Computed values

BiScInSbTe$_6$, two-dimensional crystal | PW91 | electron affinity (EA): 4.99 eV
orthorhombic Sc$_4$AlInN$_6$ (Cmmm), (010) slab, slab thickness = 13.4 Å | DFT (PBE) | calculated energy band gap: 0.44 eV
CuPt-ordered GaAlAs$_2$ (R3m), In-for-Al substitution (InAl), substitution level 1/7 | HSE06@PBE | calculated largest energy gap near the Fermi level: 1.453 eV | calculated electronic gap between occupied and empty levels: 1.453 eV
hexagonal Hf$_2$S (dihafnium sulfide) (P6$_3$/mmc), (10$\bar{1}$0) slab, slab thickness = 11.7 Å | DFT (PBEsol) | DOS within ~0.2 eV of E$_F$: 0.750 states/eV per atom
rock salt silver chloride (Fm$\bar{3}$m), (001) slab, slab thickness = 8.2 Å | r2SCAN meta-GGA | surface energy per unit area: 0.23 J/m2
SnSiO4 (I41md) | SevenNet-0 (machine-learned potential) | formation energy: -2.02 eV atom⁻¹
monoclinic GeSn$_2$Si$_3$N$_8$ (Pm) | DFT (PBEsol) | static dielectric constant: 10.8
cubic PdSe$_2$ (palladium diselenide) (Pa$\bar{3}$), neutral Se on the Pd site (SePd), simulation box of 24 atoms | DFT (PBE) | DOS within ~0.4 eV of E$_F$: 0.552 states/eV per atom
rhombohedral InGaP$_2$ (R$\bar{3}$m), (11$\bar{2}$0) slab, slab thickness = 5.7 Å | DFT-LDA (remark: doubtful: it includes the strain energy of another functional's geometry) | surface energy per unit area: 0.95 J/m2
Zr4N4Cl3Br, neutral Br-on-Cl antisite (site 2 of 2) in a sheet, 36-atom cell | HSE03 (remark: doubtful) | electron affinity (EA): 4.42 eV
monoclinic NiSeS (P2$_1$/c), (001) slab, slab thickness = 11.4 Å | optB88-vdW | vacuum work function: 5.12 eV
trigonal TaNbC (P3m1) | DFT (PBEsol) | bulk elastic modulus: 256 GPa
TaNbW2O8 (Cmm2) | DFT-LDA (remark: doubtful: it includes the strain energy of another functional's geometry) | formation energy: -2.62 eV atom⁻¹
monoclinic Al$_3$Ga$_2$AsSb$_4$ (Cm) | r2SCAN meta-GGA | volume per atom: 27.9 A^3/atom
monoclinic Ga$_2$AlBP$_4$ (Cm) | DFT (PBEsol) | volume per atom: 17.8 A^3/atom
LiMgH3 (R3c), neutral Mg-on-Li antisite, 70-atom cell | DFT (PBEsol) (remark: doubtful: the moment doesn't fit the electron count, so bands are partly filled on this k-mesh) | calculated largest energy gap near the Fermi level: 3.675 eV | calculated electronic gap between occupied and empty levels: 0.000 eV
trigonal Sn$_3$S$_5$Se (P3m1), neutral Se on the S site (SeS) (site 1 of 5), simulation box of 36 atoms | r2SCAN+D3(BJ) | calculated largest energy gap near the Fermi level: 1.065 eV | calculated electronic gap between occupied and empty levels: 1.065 eV
CdGeO3 (R-3c), (11-20) surface, 7.9 Å film | DFT (PBEsol) | electron affinity (EA): 5.58 eV
cubic NbFeP (F$\bar{4}$3m), Te-for-P substitution (TeP), Te doping level: 25% | r2SCAN meta-GGA | calculated largest energy gap near the Fermi level: 0.507 eV | calculated electronic gap between occupied and empty levels: 0.000 eV
WPt2 (Immm), neutral W vacancy, 27-atom cell | r2SCAN meta-GGA | avg. 1NN radial relaxation around the defect (+ outward, − inward): -0.003 angstrom | max. displacement of host atoms: 0.061 angstrom
Sn2Pt2Se3S5, sheet | revPBE (remark: doubtful) | ionisation energy: 5.50 eV
trigonal Bi$_8$TeSe$_3$ (P3m1), Sb-for-Bi substitution (SbBi) (site 6 of 8), substitution level 1/32 | PBE+D3(BJ) | DOS within ~0.4 eV of E$_F$: 0.437 states/eV per atom
hexagonal CuO (cupric oxide) (P6$_3$mc) | DFT (PBEsol) | DOS within ~0.2 eV of E$_F$: 1.117 states/eV per atom | mean Fermi velocity ⟨v$_F$⟩: 2.398 10⁵ m/s
TaNbN2Br2 (P3m1) | PBE+D3(BJ) | crystal density: 7.438 g/cm^3 | nearest-neighbor distance averaged over all atoms: 2.255 angstrom | a: 3.270 angstrom | length of lattice vector c: 22.26 angstrom | mean Nb–neighbor distance (3 nearest neighbors): 2.335 angstrom | mean Ta–neighbor distance (3 nearest neighbors): 2.059 angstrom